Calculated properties

According to r2SCAN, Al4TaNb3O16 (P2) has an E_f of -3.11 eV per atom.
According to r²SCAN+rVV10, NiTiTe4 (P2/m) has an E_f of -0.43 eV per atom.
According to r²SCAN+rVV10, TaReSe3 (Pm) (no spin) has an E_f of -0.52 eV per atom.
At the r2SCAN level, La2Co15Ni2 (R-3m) shows an E_f of 0.00 eV per atom.
At the r2SCAN level, MgCdSi (P1) shows an E_f of -0.04 eV per atom.
At the r²SCAN+rVV10 level, SiTeO5 (I-4) shows an E_f of -1.81 eV per atom.
At the r2SCAN level, ReMnGe2 (C2/m) shows an E_f of 0.04 eV per atom.
At the r2SCAN level, LiCaNb3O6 (P-6c2) shows an E_f of -2.77 eV per atom.
According to r²SCAN+rVV10, LiAgAl2Te4 (Pm) has an E_f of -0.50 eV per atom.
According to r²SCAN+U, LuCu7O12 (Im-3) has an E_f of -0.94 eV per atom.
According to r2SCAN, Mo5O14Cl2 (Cm) has an E_f of -1.94 eV per atom.
At the r²SCAN+rVV10 level, CuAu5Se3 (P21/m) shows an E_f of 0.02 eV per atom.